DFT results

[DFT-r2SCAN] Ag3 Au4 Sn1 [I4/mmm, No. 139]: minimum silver–gold bond distance d_min = 2.87 Å, minimum gold–tin bond distance d_min = 2.93 Å
[r²SCAN+rVV10] La6 Ru1 Se5 [C2/m, No. 12]: minimum lanthanum–ruthenium bond distance d_min = 2.87 Å, minimum lanthanum–selenium bond distance d_min = 3.05 Å